DFT results

Within r2SCAN+U, tetragonal CsCeTa2O7 in P4/mmm, No. 123 is found to have a minimum Ta–O interatomic distance of 1.78 Å, a minimum Ce–O interatomic distance of 2.67 Å and a minimum Cs–O interatomic distance of 3.22 Å.
Within r2SCAN, trigonal Cs3NaOs2O8 in P-3m1, No. 164 is found to have an electron effective mass of 7.70 m_0.